Crystal  Theory  Remark  Standard deviation of the effective electron-electron correlation energy U across sites [eV]
O-site N in amorphous Ga-Zn mixed oxide ([Ga]:[Zn] = 5:1)  HISS  a learned potential made the glass; not checked against measurements, and a related check on crystals missed; a single hole may be bound too weakly  0.55